| Compound | Space group | Case | Functional | Result |
|---|---|---|---|---|
| Cu<sub>7</sub>As | P-6m2, hexagonal | - | r2SCAN+rVV10 | G 43 GPa; tensile modulus 118 GPa |
| LiCoSn<sub>4</sub> | I4/mcm, tetragonal | - | DFT-PBEsol | bulk modulus 70 GPa |
| Ga<sub>28</sub>Al<sub>3</sub>SbO<sub>48</sub> | P1, triclinic | - | r2SCANh | calculated band-gap energy 2.0 eV |
| Ba<sub>4</sub>CaMgSi<sub>8</sub>B<sub>4</sub>O<sub>28</sub> | Cm, monoclinic | - | PBE0 | calculated band-gap energy 7.4 eV |
| BiSbTe<sub>2</sub>S | R3m, rhombohedral | - | r2SCAN+rVV10 | average volume per atom 31 Å3/atom |
| Cu1 O8 W2 Y1 | P2/c | - | DFT-HSE06 | calculated smallest valence-to-conduction band separation at the same k-point 2.62 eV; calculated E<sub>g</sub>^SOC 2.42 eV; ρ 7.21 g/cm^3; formation energy ΔE<sub>cp</sub> relative to the most competing phases 48 meV/atom |
| Ba<sub>4</sub>IrO<sub>6</sub> | R-3c, rhombohedral | - | DFT-r2SCAN | heat of formation -2.4 eV/atom |
| monoclinic TaS3 | P21/m | - | r2SCAN+rVV10 | heat of formation -1.0 eV/atom |
| SrCaCu2 | Pmma | - | DFT-r2SCAN | heat of formation -0.1 eV/atom |
| LiIrSn<sub>4</sub> | I4/mcm, tetragonal | - | DFT-r2SCAN | calculated band-gap energy 0.0 eV |
| Mg4GeN4 | P-1 | - | DFT-HSE06 | calculated smallest valence-to-conduction band separation at the same k-point 2.68 eV |
| (221) Ti<sub>3</sub>Zn<sub>2</sub>N surface | P4<sub>1</sub>32, cubic | - | RPBE | RPBE ΔE<sub>ads</sub>(*N) -2.69 eV |
| AsS | Pbcn, orthorhombic | - | HSE06 with spin-orbit coupling | ΔE<sub>g</sub> (smallest vertical gap minus band gap, HSE06 with SOC) 0.00 eV; SOC-induced band gap narrowing (HSE06) 0.01 eV |
| Ag2CdSnSe2S2 | C2 | - | the study of doping limits (r2SCAN+rVV10, against HSE06's band edges) | n-type pinning energy below the CBM 0.05 eV; p-type doping limit above the VBM 0.36 eV |
| (0001) RhCu<sub>2</sub> surface | P-3m1, trigonal | - | DFT-r2SCAN | work function 5.0 eV |
| Bi<sub>2</sub>O<sub>2</sub>(SO<sub>4</sub>) | C2/c, monoclinic | - | DFT-HSE06 | calculated smallest valence-to-conduction band separation at the same k-point 4.48 eV; calculated E<sub>g</sub>^SOC 3.56 eV; ρ 7.59 g/cm^3; formation energy ΔE<sub>cp</sub> relative to the most competing phases -21 meV/atom |
| hexagonal La<sub>2</sub>O<sub>3</sub> | - | point defect Fe<sub>i</sub> | r2SCAN, against HSE06's band edges | E<sub>C</sub> − E<sub>D</sub> 1.13 eV; deepest defect energy level (above the VBM or below the CBM, whichever is closer) 2.57 eV |
| MgGaO(BO3) | Pnma | - | DFT-HSE06 | calculated band-gap energy 5.3 eV |
| Bi<sub>2</sub>MgO<sub>5</sub> | Pbca, orthorhombic | - | DFT-HSE06 | average volume per atom 14 Å3/atom |
| B2CS | I-42d | (102) surface | r2SCAN+rVV10 | E<sub>surf</sub> 2.1 J m-2 |
| TlScF<sub>6</sub> | R-3, rhombohedral | - | r2SCAN+rVV10, averaged at 300 K | average effective mass of holes 8.63 m_e |
| MgAl2Si2 | P-3m1 | - | DFT-r2SCAN | average volume per atom 19 Å3/atom |
| Sm<sub>5</sub>Tl<sub>4</sub> | I4/mmm, tetragonal | - | DFT-r2SCAN | Wulff-averaged surface energy 0.90 J m-2; percentage area of the main crystallographic form in the equilibrium habit 31 %; particle flatness (Wulff model) 1; degree of elongation of the equilibrium particle shape 1.03; degree of sphericity of the equilibrium crystal habit 0.95 |
| K<sub>3</sub>B<sub>5</sub>PO<sub>11</sub>(OH)<sub>2</sub> | P2/c, monoclinic | - | DFT-r2SCAN | bulk modulus 39 GPa |